Simulation summary

barium strontium hafnium oxide (BaSr₂Hf₃O₉) (space group No. 65) by PBE => average electron effective mass 0.48 mₑ
yttrium gallium aluminum nitride (YGaAl₂N₄) (space group No. 12) by LAK (remark: doubtful: it relaxed to a cell whose proportions differ from the given one's by over 8%) => average electron effective mass 0.28 mₑ